tetragonal TiNbN2 (space group P4/mmm, no. 123), +0.8% biaxial strain in the (001) plane | DFT-PBEsol | DOS near E_F (about ±0.2 eV) 0.460 states/eV per atom | average Fermi velocity 7.972 10⁵ m/s | mean biaxial stress (tension positive) 5.753 GPa